| formula | symmetry | theory | result |
|---|---|---|---|
| RbMnUSe3 | Cmcm | r²SCAN+rVV10 | magnetic moment per atom 0.33 μB/atom |
| Na4MgSi2Se6 | C2 | r²SCAN shifted to the HSE06 gap | threshold energy for direct absorption of 1 per micrometer 3.78 eV; computed offset of the absorption onset above the band gap 0.02 eV; threshold energy for direct absorption of 10 per micrometer 4.10 eV; absorption coefficient at 589 nm from direct transitions 0.00 per μm; limiting efficiency of a 0.5-micrometre-thick solar cell based on the direct absorption spectrum 0.3 % |
| NaLiPbBr4 | Imma | HSE06 hybrid DFT | computed minimum direct energy gap 4.27 eV; computed E_gap with SO coupling 3.50 eV; computed smallest direct gap including spin–orbit coupling (SOC) 3.73 eV |
| K3HBr2 | P-3m1 | r²SCAN+rVV10 | average electron effective mass 0.44 m_e |
| Rb2MoI2Cl4 | I4/mmm | r²SCAN+U+rVV10 | NN Mo–Cl separation 2.38 Å; NN Mo–I separation 2.80 Å; NN Rb–I separation 3.69 Å |
| ScZnAl | Immm | r2SCAN meta-GGA | unscreened Drude ħω_p 4.85 eV; minimum unscreened plasma energy over polarizations 4.67 eV; lowest-energy plasmon 14.26 eV; Q_LSP (−ε′/ε″) at 633 nm 0.08; solar absorptivity of the opaque material 45 %; T_vis of a 10 nm film 36 % |
| CuGeSiP3 | Cm | r2SCAN meta-GGA | ε_2^inter(0.5 eV) 0.91; ε_2^inter(0.75 eV) 0.90; ε_2^inter(1 eV) 1.7; ε_2^inter(1.25 eV) 1.6; ε_2^inter(1.5 eV) 1.8; ε_2^inter(2 eV) 4.6 |
| Sr2CaAl2Ge2 | Immm | r2SCAN meta-GGA | average volume of strontium atoms by Bader partitioning 21.8 Å³; average volume of calcium atoms by Bader partitioning 16.3 Å³; average volume of aluminum atoms by Bader partitioning 19.3 Å³; average volume of germanium atoms by Bader partitioning 43.9 Å³ |
| Ca2MgPd2 | P4/mbm | r2SCAN meta-GGA | smallest palladium–palladium separation d_min 2.82 Å; NN Mg–Pd separation 2.90 Å; NN Ca–Pd separation 2.94 Å |
| Na2PbNpCl8 | P2/m | r²SCAN+rVV10 | magnetization 0.10 T |
| Gd3O4Br | Cmcm | r2SCAN meta-GGA | volume 18.1 A^3/atom |
| CaGa4Al2 | Cmcm | r2SCAN meta-GGA | reflectance dip wavelength 440 nm; reflectance R(λ_dip) 62 % |